Computed values

When Ag3ScF2Cl4 [I4/mmm, no. 139] is calculated with GGA-PBE, the formation energy is -1.44 eV/atom.
When SnGeSi2O8 [Imm2] is calculated with GGA-PBE (remark: doubtful: it includes the strain energy of another functional's geometry), the formation energy is -2.05 eV/atom.
We ran GGA-PBEsol on hafnium tantalum nitride (HfTa2N3) [P-3m1, no. 164] and found that its formation energy is -1.34 eV/atom.
When Si2HfMo2N5 [R3m, no. 160] is calculated with PET-OMat-S (machine-learned potential), the formation energy is -0.51 eV/atom.
When strontium oxide (SrO) [P63/mmc, no. 194] (started as P63/mmc) is calculated with GGA-PBEsol, the formation energy is -2.76 eV/atom. Experiment gives SrO (rock salt, Fm-3m) a formation enthalpy of -141 kcal/mol.
We ran PBE+U on copper manganese molybdenum oxide (CuMnMo2O8) [P-1, no. 2] and found that its formation energy is -1.85 eV/atom.
We ran rSCAN on SnPbGe2 [P-4m2] (remark: doubtful: it includes the strain energy of another functional's geometry) and found that its formation energy is 0.15 eV/atom.
We ran LDA on VNiGe2Si2 [F222, no. 22] and found that its formation energy is -0.05 eV/atom.
When Ga4Sb3Bi [Cm, no. 8] (Cm order with 46% unlike pairs) is calculated with vdW-DF2, the formation energy is -0.12 eV/atom.
When yttrium scandium indium arsenide (Y3Sc2InAs6) [P3m1, no. 156] is calculated with PET-OMAD-S (machine-learned potential), the formation energy is -1.22 eV/atom.
When hafnium niobium titanium oxide (HfNb2TiO8) [Pmm2, no. 25] is calculated with SevenNet-l3i5 (machine-learned potential), the formation energy is -2.74 eV/atom.
We ran RPBE on titanium vanadium silicide (TiVSi2) [Cmmm, no. 65] and found that its formation energy is -0.38 eV/atom.